First-principles data

- CoMn3Si4 (space group R3, No. 146): r²SCAN average energy of a set of vacancies 1.10 eV
- beta-Mn-type Al2Mo3C: r²SCAN net magnetic moment μ 0.00 μ_B/atom